First-principles data

Task: estimate the r2SCAN+rVV10 result for MgSHI (P6$_3$mc).
Answer: electrons per atom (filled shells, H 1s) 0.5, band centre from the valence band top (filled shells, H 1s) -5.32 eV, electrons per atom (filled shells, S 3p) 5.0, band centre from the valence band top (filled shells, S 3p) -2.84 eV, electrons per atom (filled shells, I 5p) 5.7 and band centre from the valence band top (filled shells, I 5p) -1.53 eV

Q: What does r²SCAN give for Ir$_2$ZrMg$_2$ (Cmmm)?
A: The electrons per atom (filled shells, Zr 4d) is 3.0, the band centre from the Fermi level (filled shells, Zr 4d) is -3.48 eV, the electrons per atom (filled shells, Ir 5d) is 8.3 and the band centre from the Fermi level (filled shells, Ir 5d) is -2.98 eV.

Task: estimate the r²SCAN result for CuSc$_2$Ge (P2$_1$/m).
Answer: electrons per atom (filled shells, Sc 3d) 1.8, band centre from the Fermi level (filled shells, Sc 3d) -1.83 eV, electrons per atom (filled shells, Cu 3d) 9.7, band centre from the Fermi level (filled shells, Cu 3d) -3.54 eV, electrons per atom (filled shells, Ge 4s) 1.5 and band centre from the Fermi level (filled shells, Ge 4s) -8.96 eV

Task: estimate the r²SCAN result for Ga$_2$Ag$_6$Mg$_3$ (C2/m).
Answer: electrons per atom (filled shells, Ag 4d) 9.8, band centre from the Fermi level (filled shells, Ag 4d) -5.23 eV, electrons per atom (filled shells, Ga 4s) 1.5, band centre from the Fermi level (filled shells, Ga 4s) -6.42 eV, electrons per atom (filled shells, Ga 4p) 3.0 and band centre from the Fermi level (filled shells, Ga 4p) -2.93 eV

Task: estimate the r²SCAN result for Bi$_2$GaZr$_6$ (P-62m).
Answer: electrons per atom (filled shells, Zr 4d) 3.1, band centre from the Fermi level (filled shells, Zr 4d) -1.55 eV, electrons per atom (filled shells, Ga 4s) 1.1, band centre from the Fermi level (filled shells, Ga 4s) -6.78 eV, electrons per atom (filled shells, Ga 4p) 2.5 and band centre from the Fermi level (filled shells, Ga 4p) -2.10 eV

Q: What does r²SCAN give for Sn$_2$Zn$_3$PtRh (P6$_3$/mmc)?
A: The electrons per atom (filled shells, Sn 5s) is 1.5, the band centre from the Fermi level (filled shells, Sn 5s) is -7.64 eV, the electrons per atom (filled shells, Sn 5p) is 2.9 and the band centre from the Fermi level (filled shells, Sn 5p) is -3.49 eV.

Task: estimate the r²SCAN result for Pd8Ga2Bi (C2/m).
Answer: electrons per atom (filled shells, Bi 6s) 1.7, band centre from the Fermi level (filled shells, Bi 6s) -11.45 eV, electrons per atom (filled shells, Bi 6p) 3.0 and band centre from the Fermi level (filled shells, Bi 6p) -4.08 eV

Q: What does r2SCAN+U+rVV10 give for TiCu$_2$F$_8$ (C2/m)?
A: The electrons per atom (filled shells, Cu 3d) is 9.1, the band centre from the valence band top (filled shells, Cu 3d) is -2.29 eV, the electrons per atom (filled shells, Ti 3d) is 1.7, the band centre from the valence band top (filled shells, Ti 3d) is -3.94 eV, the electrons per atom (filled shells, F 2p) is 5.6 and the band centre from the valence band top (filled shells, F 2p) is -2.66 eV.

Q: What does r²SCAN give for Ga$_2$Ir$_2$AcLi (P-3m1)?
A: The electrons per atom (filled shells, Ac 6d) is 2.1, the band centre from the Fermi level (filled shells, Ac 6d) is -2.57 eV, the electrons per atom (filled shells, Ac 5f) is 0.4, the band centre from the Fermi level (filled shells, Ac 5f) is -2.30 eV, the electrons per atom (filled shells, Ir 5d) is 8.2 and the band centre from the Fermi level (filled shells, Ir 5d) is -2.34 eV.

Q: What does r²SCAN give for Pb$_3$Zr$_5$Ge (P6$_3$/mcm)?
A: The electrons per atom (filled shells, Ge 4s) is 1.3, the band centre from the Fermi level (filled shells, Ge 4s) is -9.00 eV, the electrons per atom (filled shells, Ge 4p) is 2.9 and the band centre from the Fermi level (filled shells, Ge 4p) is -3.02 eV.

Task: estimate the r2SCAN+rVV10 result for Na2BaGeTe4 (I-42m).
Answer: electrons per atom (filled shells, Ba 5p) 6.0, band centre from the valence band top (filled shells, Ba 5p) -13.46 eV, electrons per atom (filled shells, Ge 4s) 1.4, band centre from the valence band top (filled shells, Ge 4s) -9.25 eV, electrons per atom (filled shells, Ge 4p) 2.5 and electrons per atom (filled shells, Te 5s) 1.8

Task: estimate the r²SCAN result for Y2Pd4ZnSi3 (P-4m2).
Answer: electrons per atom (filled shells, Y 4d) 2.1, band centre from the Fermi level (filled shells, Y 4d) -2.47 eV, electrons per atom (filled shells, Pd 4d) 9.3, band centre from the Fermi level (filled shells, Pd 4d) -3.98 eV, electrons per atom (filled shells, Zn 3d) 10 and band centre from the Fermi level (filled shells, Zn 3d) -7.48 eV

Q: What does r²SCAN give for Zn$_2$Pd$_3$La$_2$ (Cmcm)?
A: The electrons per atom (filled shells, La 5d) is 2.2, the band centre from the Fermi level (filled shells, La 5d) is -2.56 eV, the electrons per atom (filled shells, La 4f) is 0.2, the band centre from the Fermi level (filled shells, La 4f) is -2.11 eV, the electrons per atom (filled shells, Pd 4d) is 9.4 and the band centre from the Fermi level (filled shells, Pd 4d) is -3.29 eV.

Task: estimate the r²SCAN result for NiMn$_3$V$_4$ (Pmmm).
Answer: electrons per atom (filled shells, V 3d) 3.9, band centre from the Fermi level (filled shells, V 3d) -2.06 eV, electrons per atom (filled shells, Mn 3d) 5.8, band centre from the Fermi level (filled shells, Mn 3d) -2.58 eV, electrons per atom (filled shells, Ni 3d) 8.8 and band centre from the Fermi level (filled shells, Ni 3d) -2.66 eV

Q: What does r²SCAN give for CsCl$_2$N$_2$O$_6$ (P-1)?
A: The electrons per atom (filled shells, O 2p) is 4.4 and the band centre from the Fermi level (filled shells, O 2p) is -3.38 eV.

Task: estimate the r²SCAN result for GaRu$_2$Ge (P4/mmm).
Answer: electrons per atom (filled shells, Ge 4s) 1.2, band centre from the Fermi level (filled shells, Ge 4s) -9.80 eV, electrons per atom (filled shells, Ge 4p) 2.5 and band centre from the Fermi level (filled shells, Ge 4p) -4.56 eV